DFT results

tetragonal ordered Sn₀.₂₅Si₀.₇₅ in P4̄m2 (+3% uniaxial strain along [100]) was studied in GFN1-xTB (tight binding), where its energy relative to the unstrained structure equals 5.594 meV atom⁻¹ and its uniaxial stress (tension positive) equals 2.561 GPa.